Calculated properties

r2SCAN+D4 predicts that (NH4P)(PNH2F2) (Pc) has a density of 1.69 g/cm³ and a formation energy with respect to competing phases of 159 meV per atom.

DFT (r2SCAN) gives rhombohedral NaAsF6 (R-3) a density of 3.24 g/cm³, a formation energy with respect to competing phases of -184 meV per atom and a crystal binding energy relative to isolated atoms of 3.74 eV per atom.